First-principles data

## tetragonal niobium(IV) oxide (NbO2) in I41/amd, no. 141
PBEsol+DMFT results
largest paramagnetic-state d-shell local moment at long times: 0.038 μB
maximum instantaneous local moment of a d shell: 1.463 μB
quasiparticle mass enhancement 1/Z: 1.104

## monoclinic cobalt(II) pyrovanadate (Co2V2O7) in C2/c, no. 15
PBEsol+DMFT results
largest paramagnetic-state d-shell local moment at long times: 2.807 μB
maximum instantaneous local moment of a d shell: 2.848 μB

## cubic CrCu3Te4 in P-43m, no. 215
PBEsol+DMFT results
largest paramagnetic-state d-shell local moment at long times: 1.694 μB
maximum instantaneous local moment of a d shell: 2.620 μB
quasiparticle mass enhancement 1/Z: 2.739

## monoclinic Zr3Nb2Se10 in C2/m, no. 12
PBEsol+DMFT results
largest paramagnetic-state d-shell local moment at long times: 0.228 μB
maximum instantaneous local moment of a d shell: 1.713 μB
quasiparticle mass enhancement 1/Z: 1.129

## tetragonal Cs2FeBrF6 in I4/mmm, no. 139
PBEsol+DMFT results
largest paramagnetic-state d-shell local moment at long times: 4.792 μB
maximum instantaneous local moment of a d shell: 4.812 μB

## orthorhombic PtCoNi4 in Pmmm, no. 47
PBEsol+DMFT results
largest paramagnetic-state d-shell local moment at long times: 1.399 μB
maximum instantaneous local moment of a d shell: 1.811 μB
quasiparticle mass enhancement 1/Z: 2.566

## tetragonal VAg6In in P4/mmm, no. 123
PBEsol+DMFT results
remark: not the ground state
largest paramagnetic-state d-shell local moment at long times: 3.539 μB
maximum instantaneous local moment of a d shell: 3.668 μB

## FeZnTi2O6 in R3
PBEsol+DMFT results
largest paramagnetic-state d-shell local moment at long times: 3.810 μB
maximum instantaneous local moment of a d shell: 3.842 μB

## tetragonal Ca2LuPd7P3 in I-4m2, no. 119
PBEsol+DMFT results
largest paramagnetic-state d-shell local moment at long times: 0.024 μB
maximum instantaneous local moment of a d shell: 0.681 μB
quasiparticle mass enhancement 1/Z: 1.006

## tetragonal Sr2RuMnO6 in P4/mbm, no. 127
PBEsol+DMFT results
largest paramagnetic-state d-shell local moment at long times: 2.953 μB
maximum instantaneous local moment of a d shell: 3.142 μB

## TaCoNi in Cmcm
PBEsol+DMFT results
largest paramagnetic-state d-shell local moment at long times: 0.091 μB
maximum instantaneous local moment of a d shell: 1.424 μB
quasiparticle mass enhancement 1/Z: 1.270

## rhombohedral Sc4Pd2AgIn in R-3m, no. 166, (11-20)-plane biaxial strain: -1%
PBEsol+DMFT results
largest paramagnetic-state d-shell local moment at long times: 0.016 μB
maximum instantaneous local moment of a d shell: 0.755 μB
quasiparticle mass enhancement 1/Z: 1.005

## ilmenite nickel titanium trioxide in R-3, no. 148, under uniaxial strain of +1% in the [0001] direction
PBEsol+DMFT results
largest paramagnetic-state d-shell local moment at long times: 1.858 μB
maximum instantaneous local moment of a d shell: 1.900 μB

## MgNi2Al in P4/mmm
PBEsol+DMFT results
largest paramagnetic-state d-shell local moment at long times: 0.062 μB
maximum instantaneous local moment of a d shell: 0.906 μB
quasiparticle mass enhancement 1/Z: 1.211

## orthorhombic SrMnIrAs2 in F222, no. 22, under uniaxial strain of -1.6% in the [001] direction
PBEsol+DMFT results
largest paramagnetic-state d-shell local moment at long times: 2.379 μB
maximum instantaneous local moment of a d shell: 2.877 μB

## cubic Mn4Co8SnPb3 in Pm-3m, no. 221, under uniaxial strain of +1.6% in the [001] direction
PBEsol+DMFT results
largest paramagnetic-state d-shell local moment at long times: 3.636 μB
maximum instantaneous local moment of a d shell: 3.767 μB

## triclinic MnAu2Ag6 in P-1, no. 2, under uniaxial strain of -1% in the [100] direction
PBEsol+DMFT results
largest paramagnetic-state d-shell local moment at long times: 3.825 μB
maximum instantaneous local moment of a d shell: 3.901 μB

## hexagonal Ni3GeSe2 in P63/mmc, no. 194
PBEsol+DMFT results
largest paramagnetic-state d-shell local moment at long times: 0.148 μB
maximum instantaneous local moment of a d shell: 1.027 μB
quasiparticle mass enhancement 1/Z: 1.406

## Zr2MoGe2Si4 in C2, at 6 GPa
PBEsol+DMFT results
largest paramagnetic-state d-shell local moment at long times: 0.031 μB
maximum instantaneous local moment of a d shell: 1.728 μB
quasiparticle mass enhancement 1/Z: 1.028

## Sc4Co2NiZn in R-3m, +1.5% uniaxial strain along [1-100]
PBEsol+DMFT results
largest paramagnetic-state d-shell local moment at long times: 0.287 μB
maximum instantaneous local moment of a d shell: 1.440 μB
quasiparticle mass enhancement 1/Z: 1.338

## orthorhombic Co4Ni5Pt in Amm2, no. 38
PBEsol+DMFT results
largest paramagnetic-state d-shell local moment at long times: 1.165 μB
maximum instantaneous local moment of a d shell: 1.724 μB
quasiparticle mass enhancement 1/Z: 2.579

## tetragonal AuCu2GaS4 in I-42m, no. 121, (001)-plane biaxial strain: +1%
PBEsol+DMFT results
largest paramagnetic-state d-shell local moment at long times: 0.019 μB
maximum instantaneous local moment of a d shell: 0.417 μB
quasiparticle mass enhancement 1/Z: 1.007

## monoclinic Co2Ni3Pt3Al4 in Pm, no. 6, pressure: 15 GPa
PBEsol+DMFT results
largest paramagnetic-state d-shell local moment at long times: 0.488 μB
maximum instantaneous local moment of a d shell: 1.492 μB
quasiparticle mass enhancement 1/Z: 1.547

## monoclinic ZrV2Te4 in C2/m, no. 12
PBEsol+DMFT results
remark: not the ground state
largest paramagnetic-state d-shell local moment at long times: 2.723 μB
maximum instantaneous local moment of a d shell: 2.997 μB

## hexagonal Zr3NbAl2C2 in P-6m2, no. 187
PBEsol+DMFT results
largest paramagnetic-state d-shell local moment at long times: 0.049 μB
maximum instantaneous local moment of a d shell: 1.702 μB
quasiparticle mass enhancement 1/Z: 1.021

## CuF2 in P42/mnm
PBEsol+DMFT results
largest paramagnetic-state d-shell local moment at long times: 0.965 μB
maximum instantaneous local moment of a d shell: 0.983 μB

## tetragonal Pr2Fe2O3Se2 in I4/mmm, no. 139
PBEsol+DMFT results
largest paramagnetic-state d-shell local moment at long times: 3.745 μB
maximum instantaneous local moment of a d shell: 3.783 μB

## tetragonal TiMn4Mo5 in P4/mmm, no. 123
PBEsol+DMFT results
remark: doubtful: the result may owe much to the strain of another method's geometry
largest paramagnetic-state d-shell local moment at long times: 1.447 μB
maximum instantaneous local moment of a d shell: 2.385 μB
quasiparticle mass enhancement 1/Z: 2.324

## Fe2GaC in P63/mmc
PBEsol+DMFT results
remark: not the ground state
largest paramagnetic-state d-shell local moment at long times: 0.724 μB
maximum instantaneous local moment of a d shell: 1.849 μB
quasiparticle mass enhancement 1/Z: 2.089

## ZrCo2Ga Heusler alloy
PBEsol+DMFT results
largest paramagnetic-state d-shell local moment at long times: 0.394 μB
maximum instantaneous local moment of a d shell: 1.440 μB
quasiparticle mass enhancement 1/Z: 1.751

## tetragonal Pt2PdFe9 in P4/mmm, no. 123, under uniaxial strain of -1% in the [001] direction
PBEsol+DMFT results
largest paramagnetic-state d-shell local moment at long times: 2.107 μB
maximum instantaneous local moment of a d shell: 2.540 μB

## tetragonal Fe5Mn3 in I4/mmm, no. 139
PBEsol+DMFT results
largest paramagnetic-state d-shell local moment at long times: 1.970 μB
maximum instantaneous local moment of a d shell: 2.690 μB